DFT results

| Formula | System | Functional | Remark | Result |
|---|---|---|---|---|
| reaction CH$_{3}$C(O)OOH + SiH(SiH$_{3}$)(OSiH$_{3}$)$_{2}$ → CH$_{3}$COOH + SiH(OSiH$_{3}$)$_{3}$ in aqueous solution | purely implicit solvation in pure water, undissociated molecules at 1 M | PBE0-D3(BJ)/SMD//B3LYP-D4 | checked against only a few measurements | Gibbs energy of reaction at 25 °C -526.6 kJ/mol |
| amorphous SiCN:H with a hydrogen content of 21 at.% (simulation cell Si$_{46}$N$_{32}$C$_{26}$H$_{28}$) | one HCl molecule, most favorable site in one cell, center to nearest glass atom 2.68 Å before insertion, shortest contact after insertion 1.68 Å for H–N | r²SCAN on r²SCAN+rVV10 geometries | not checked against measurements; the glass is a bond-switching model; for the intact gas, which may also react with the glass | solution energy (from the free gas, negative if bound) -0.29 eV |
| H_i near the Si$_{3}$N$_{4}$/GaN interface, both polar faces of GaN | 5.4 Å into the GaN from interface 2, the N face, (000-1), of GaN against Si3N4, bonded to 1 Ga + 1 N at charge +1, bonded to 3 Ga at charge -1 | HSE06 | one site in one model; one charge is only metastable; the H stays a proton, with its electrons on the stack's own atoms; this method missed its lab check | vertical level above valence band of GaN (charge 0 to +1) 2.46 eV; relaxation energy after the vertical transition (charge 0 to +1) 0.98 eV; mass-weighted displacement ΔQ between the charge states (+1/0) 2.7 amu^½ Å |
| substitutional N on the O site in amorphous Ga-Zn-O (Ga:Zn = 1:5) | O site with d(O–Ga) = 1.84 Å and d(O–Zn) = 1.96, 2.06, 2.15 Å in the defect-free cell | HSE06 (relaxed in HSE06) | a learned potential made the glass; not checked against measurements, and a related check on crystals missed; one site in one model | effective correlation energy U -0.03 eV |